According to BEEF-vdW, neutral Cu at an interstitial site in ruthenium(III) bromide in P6₃/mcm, No. 193 (cell size N_atoms = 24) has a density of electronic states g(E) within roughly 0.4 eV on either side of the Fermi level of 0.670 states/eV per atom.
At the HSE06 level, neutral antisite As on the Al sublattice (site 3 of 5) in Al5 As3 Ga1 Sb3 in Pm, No. 6 (cell size N_atoms = 48) shows an average outward displacement of the defect's nearest neighbors of 0.125 angstrom and a maximum change in position of a host atom of 0.201 angstrom.
At the r2SCAN level, a neutral Cu-on-Co antisite in Ru2CoCu in P-6m2 (36-atom cell) shows a density of electronic states g(E) within roughly 0.4 eV on either side of the Fermi level of 1.007 states/eV per atom, a spin polarization ratio near the Fermi energy of 10.74 % and a largest atomic spin magnetic moment of 1.763 Bohr magnetons.
According to PBEsol, Pb on the In site (next to 3 Cu, 3 In and 8 Ni) in Cu3 In4 Ni5 in P3m1, No. 156 (substitution level 1/12) has a density of electronic states g(E) within roughly 0.4 eV on either side of the Fermi level of 0.563 states/eV per atom.
At the HSE06 level, Si on the P site in Fe1 P1 Se1 in P2₁/c, No. 14 (substitution level 1/12) shows a theoretical widest DOS gap near the Fermi level EF of 0.423 eV and a theoretical gap between the highest occupied and lowest unoccupied levels of 0.000 eV.
At the HSE06 level, the (110) surface plane of Al1 Ge2 V8 in C2/m, No. 12 (7.9 Å thick) shows a theoretical band-gap energy of 0.00 eV.
According to HSE06, Ag1 Ca1 Ge1 Ni1 in P4/nmm, No. 129 has a density of electronic states g(E) within roughly 0.4 eV on either side of the Fermi level of 0.455 states/eV per atom.
According to HSE06, the (001) surface plane of Nb10 Ta1 in C2/m, No. 12 (14.1 Å thick) (remark: doubtful: it includes the strain energy of another functional's geometry) has a surface energy per unit area of 2.40 J m⁻².
At the HISS level, a (100) film of Ti5Sn (about 8 Å thick, with Nb for the outermost Ti) shows a theoretical band-gap energy of 0.00 eV.
According to r2SCAN, I6 In2 Rb1 Y1 in R3, No. 146 has a bulk modulus K of 11 GPa.
According to HSEsol, a (100) film of BiAlO3 (about 8 Å thick (on the ordered crystal's own axes), with Sc for the outermost Bi) has an ionization potential of 6.69 eV.
According to HSE06, As substituting for Ir in VIr3 in Pm-3m (16.7% As) has a density of electronic states g(E) within roughly 0.4 eV on either side of the Fermi level of 0.256 states/eV per atom, a spin polarization ratio near the Fermi energy of 7.57 %, a net spin magnetic moment per cell of 2.234 Bohr magnetons and a largest atomic spin magnetic moment of 1.281 Bohr magnetons.
At the HSE06 level, the (001) surface plane of Cu4 Ni1 Pt4 in I4/mmm, No. 139 (7.3 Å thick) (remark: doubtful: it includes the strain energy of another functional's geometry) shows a surface energy per unit area of 1.79 J m⁻².
At the HSE06+D3(BJ) level, Pt on the Sn site in 2H-tin(IV) sulfide (substitution level 1/9) shows a theoretical widest DOS gap near the Fermi level EF of 2.437 eV and a theoretical gap between the highest occupied and lowest unoccupied levels of 2.437 eV. Experiment gives undoped SnS2 (P-3m1) a band gap of 2.2 eV (298 K, direct).
According to r2SCAN, Cr1 Ni1 P2 Sr1 in I4̄m2, No. 119 has a density of electronic states g(E) within roughly 0.4 eV on either side of the Fermi level of 0.608 states/eV per atom.
According to r2SCAN+SOC, Hf2ZrPd9 in P4/mmm (remark: doubtful: the average over energy may be far from the value at the Fermi level itself, and can even change the other way) has a density of electronic states g(E) within roughly 0.4 eV on either side of the Fermi level of 0.531 states/eV per atom.